{"formula": "monoclinic Mg17InAl11", "sg": "Cm, no. 8", "xc": "DFT-r2SCAN", "volume [Å³ per atom]": 20}
{"formula": "hexagonal U2Co3Al", "sg": "P63/mmc, no. 194", "xc": "DFT-r2SCAN", "net magnetic moment [μB per atom]": 0.0}
{"formula": "orthorhombic Bi2SeS2", "sg": "Pnma, no. 62", "case": "(100) surface", "xc": "DFT-r2SCAN", "surface energy [J/m²]": 0.1}
{"formula": "zeta-Cu10Sn3", "sg": "P63/m, no. 176", "xc": "DFT-PBEsol", "formation energy [eV per atom]": 0.0}
{"formula": "Sc4InTe6", "sg": "Cmcm", "xc": "r2SCAN+rVV10", "net magnetic moment [μB per atom]": 0.0}
{"formula": "Fe3Pd", "sg": "Fm-3m", "case": "interstitial N", "xc": "DFT-r2SCAN", "binding energy of one added N atom [eV]": -0.69, "volume that one added N atom takes up [Å³]": 8.0, "change of the cell's net moment with one N atom added [μB]": -0.72}
{"formula": "cubic Fe7InN2", "sg": "Fm-3m, no. 225", "xc": "DFT-r2SCAN", "shear modulus [GPa]": 76, "Young's modulus [GPa]": 201}
{"formula": "Cs2SnSe3", "sg": "C2/m", "xc": "DFT-r2SCAN", "electronic permittivity by r2SCAN": 4.01}